First-principles data

crystal & case & method & remark & result \\
\hline
amorphous InGaZnO4 (cooled at 3 K/ps) & O vacancy (charge +1; the missing O was bonded to 1 In, 1 Ga and 2 Zn; nearest metals Ga at 1.6 Å, In at 2.1 Å, Zn at 2.5 Å, Zn at 2.5 Å and Zn at 3.7 Å) & LAK on r2SCAN geometries & not checked against measurements; a learned potential made the glass; this form is never the stable one in HSE06 & rms width of the whole ESR spectrum from In, Ga and H hyperfine coupling 99.7 mT; rms EPR linewidth ΔB$_{rms}$ (whole pattern, In, Ga and H hyperfine structure, top-contributing nucleus left out) 27.3 mT; PR_spin (fraction of cell, ≈170 atoms) 0.035 \\
amorphous indium gallium zinc oxide with an atomic ratio of In:Ga:Zn = 4:2:3 & O atom (neighbours Ga at 1.93 Å (which has 5 O), Zn at 2.02 Å (5 O), In at 2.24 Å (6 O), In at 2.26 Å (6 O)), defect-free, melt-quenched sample 2, broadened by 1 eV, energy scale aligned to the experimental peak of ZnO & LAK with a full core hole on r2SCAN geometries & such values missed their lab check; a learned potential made the glass & X-ray absorption onset E$_{onset}$ at the O K edge (0.25 Mb criterion) 531.79 eV; absorption-weighted mean photon energy ⟨E⟩ at the O K edge from 528 to 548 eV 538.61 eV; position of the 1st of 2 absorption peaks at the O K edge 533.5 eV; O K-edge absorption peak energy (2nd of 2 peaks) 540.3 eV \\